Task: estimate the PBEsol result for the (11-20) surface of ScPdGa (P-6m2) (6.5 Å film).
Answer: surface energy γ 1.72 J m-2

Task: estimate the PET-OMAD-S (machine-learned potential) result for a (010)-oriented surface of Pt-Pd-Cu compound PtPd2Cu (Cmcm) (7.7-Å-thick slab).
Answer: surface energy γ 1.81 J m-2

Task: estimate the HSE06 result for a (110)-oriented surface of Ba-Pt-Zn compound BaPtZn3 (Cmc21) (8.1-Å-thick slab) (remark: doubtful: it includes the strain energy of another functional's geometry).
Answer: surface energy γ 0.63 J m-2

Task: estimate the HSE06 result for a (11-20)-oriented surface of zirconium zinc indium carbide Zr4ZnInC2 (P-6m2) (5.0-Å-thick slab) (remark: doubtful: it includes the strain energy of another functional's geometry).
Answer: surface energy γ 2.06 J m-2

Task: estimate the BEEF-vdW result for the (001) surface of PdAu3Sn6 (P21/c) (14.4 Å film) (remark: doubtful: it includes the strain energy of another functional's geometry).
Answer: surface energy γ 0.62 J m-2

Task: estimate the SevenNet-l3i5 (machine-learned potential) result for the (110) surface of Zr4In2N (I41/amd) (7.8 Å film).
Answer: surface energy γ 1.29 J m-2

Task: estimate the r2SCAN+rVV10 result for ZrMo2SiC4 (11-20) (P3m1) (8.5-Å-thick slab).
Answer: surface energy γ 2.32 J m-2

Task: estimate the MACE-MPA-0 (machine-learned potential) result for a (110)-oriented surface of barium copper manganese selenide BaCuMnSe3 (Cmcm) (7.6-Å-thick slab).
Answer: surface energy γ 0.30 J m-2

Task: estimate the PET-OMat-S (machine-learned potential) result for TlMnAsI6 (11-20) (P312) (7.3-Å-thick slab).
Answer: surface energy γ 0.01 J m-2

Task: estimate the PBEsol result for a (110)-oriented surface of ruthenium palladium silicide Ru4PdSi5 (P4/mmm) (8.2-Å-thick slab).
Answer: surface energy γ 1.59 J m-2

Task: estimate the PBEsol result for the (100) surface of LaPdGe2Si (I4mm) (4.4 Å film).
Answer: surface energy γ 1.01 J m-2

Task: estimate the MACE-MPA-0 (machine-learned potential) result for a (100)-oriented surface of Ni-Cu-Sn compound Ni4CuSn (C2/m) (11.5-Å-thick slab).
Answer: surface energy γ 2.15 J m-2

Task: estimate the LDA result for the (110) surface of CuBO2 (I-42d) (15.2 Å film) (remark: doubtful: it includes the strain energy of another functional's geometry).
Answer: surface energy γ 0.94 J m-2

Q: What does PBEsol give for the (110) surface of TiMnPtAl (F-43m) (8.5 Å film)?
A: The surface energy γ is 2.28 J m-2.

Q: What does HSE06 give for a (101)-oriented surface of tantalum vanadium germanide Ta4VGe3 (I4/mcm) (11.1-Å-thick slab) (remark: doubtful: it includes the strain energy of another functional's geometry)?
A: The surface energy γ is 2.11 J m-2.

Task: estimate the r2SCAN+D3(BJ)+SOC result for the (010) surface of Ti4TaRu (C2/m) (6.7 Å film) (remark: doubtful: it includes the strain energy of another functional's geometry).
Answer: surface energy γ 2.68 J m-2

Task: estimate the r2SCAN result for a (110)-oriented surface of Pd-Zn compound PdZn5 (Amm2) (7.0-Å-thick slab).
Answer: surface energy γ 0.79 J m-2

Q: What does PBEsol give for the (100) surface of alpha-YSF (P4/nmm) (3.7 Å film)?
A: The surface energy γ is 0.53 J m-2.

Task: estimate the vdW-DF result for the (100) surface of TiTa2W2Mo4 (C2/m) (6.4 Å film) (remark: doubtful: it includes the strain energy of another functional's geometry).
Answer: surface energy γ 3.05 J m-2

Q: What does SCAN+rVV10 give for a (10-10)-oriented surface of Sc-Ni-Ga compound ScNi3Ga2 (P63/mmc) (10.5-Å-thick slab) (remark: doubtful: it includes the strain energy of another functional's geometry)?
A: The surface energy γ is 2.28 J m-2.

Q: What does r2SCAN+SOC give for the (11-20) surface of Rb4PtAs2 (R-3m) (14.5 Å film) (remark: doubtful: it includes the strain energy of another functional's geometry)?
A: The surface energy γ is 0.29 J m-2.

Q: What does PET-OMat-S (machine-learned potential) give for a (110)-oriented surface of Au-Ag compound AuAg4 (I4/mmm) (8.1-Å-thick slab)?
A: The surface energy γ is 0.79 J m-2.

Task: estimate the N12 result for the (110) surface of Ta4WMo (P4/mmm) (9.1 Å film) (remark: doubtful: it includes the strain energy of another functional's geometry).
Answer: surface energy γ 2.91 J m-2

Task: estimate the HSE12 result for ordered InP0.5As0.5 (010) (Cm) (10.6-Å-thick slab) (remark: doubtful: it includes the strain energy of another functional's geometry).
Answer: surface energy γ 0.63 J m-2